| compound | space group | method | remark | formation energy referenced to the P2/c phases of HfTiO₄ and HfSiO₄ [meV/atom] |
|---|---|---|---|---|
| Hf₂TiSiO₈ | P2, #3 | GGA-PBE | doubtful: it includes the strain energy of another functional's geometry | -5.065 |